Simulation summary

We ran r2SCAN meta-GGA on Ca2CoNiN2 (Pmmm) (remark: doubtful: the cells may be in different spin or electronic states, so their differences needn't come from the stated change) and found that its DOS within ~0.4 eV of EF is 0.538 states/eV per atom.
When a neutral Ca-on-Pb antisite defect (Ca_Pb) in cubic Ca1 Pb3 (Pm-3m) (32-atom simulation cell) is calculated with vdW-DF2 (remark: doubtful), the DOS within ~0.4 eV of EF is 0.537 states/eV per atom.
We ran GGA-PBEsol on tetragonal Ni1 Pd4 Pt4 (I4/mmm) and found that its DOS within ~0.4 eV of EF is 1.568 states/eV per atom, its electron spin polarization in an energy window around EF is -17.26 %, its isotropic shear modulus μ (Hill approximation) is 72.56 GPa, its Hill Young's modulus EH is 197.7 GPa, its elastic stiffness c11 is 364.6 GPa and its elastic stiffness c12 is 155.6 GPa.
When O at the N position (O_N) (site 2 of 3) in hexagonal Mo1 N6 Nb2 Zr3 (P-6m2) (4.17% O substitution) is calculated with r2SCAN+SOC, the DOS within ~0.4 eV of EF is 0.419 states/eV per atom.